{"formula": "corundum (Al2O3)", "case": "C at the Al position, charge +2, spin 1/2, about C1 symmetry, nucleus: Al with 5 O at 1.80 to 1.93 Å, 1.88 Å from the atom with the most spin", "xc": "DD-PBE0 on HSE06 geometries", "remark": "the isotropic part lacks core polarization", "isotropic component of the aluminum-27 hyperfine interaction [MHz]": -19.9, "²⁷Al anisotropic hyperfine constant b (A∥ = a + 2b) [MHz]": 1.10}